DFT results

We ran HSE06 on a (100) slab of CaPd<sub>2</sub>Sn (roughly 8 angstroms thick, using the ordered phase's crystallographic axes) and found that its theoretical band gap is 0.00 eV.
When NbPd<sub>5</sub>Si (space group Cmmm) is calculated with HSE06, the theoretical band gap is 0.00 eV.
When the CrRh(1 1 0) surface (space group P4/mmm) (11.1 Å thick film) is calculated with HSE06, the theoretical band gap is 0.00 eV.
When the CoCr<sub>2</sub>Se<sub>4</sub>(1 1 0) surface (space group C2/m) (3.4 Å thick film) is calculated with PBEsol+DMFT, the theoretical band gap is 0.00 eV.
When the La<sub>4</sub>YIn<sub>5</sub>(1 0 1) surface (space group P4/mmm) (11.2 Å thick film) is calculated with r2SCAN, the theoretical band gap is 0.00 eV.
We ran LDA on a 2D form of BiSbSe<sub>3</sub> (space group Pmn2<sub>1</sub>) (1-layer-thick film) and found that its theoretical band gap is 0.77 eV.
We ran PBEsol on ZrTiNi<sub>4</sub> (space group Cmmm) and found that its theoretical band gap is 0.00 eV.
When the Cs<sub>2</sub>Rb<sub>2</sub>OAt<sub>2</sub>(1 0 0) surface (space group I4/mmm) (5.7 Å thick film) is calculated with r2SCAN, the theoretical band gap is 1.74 eV.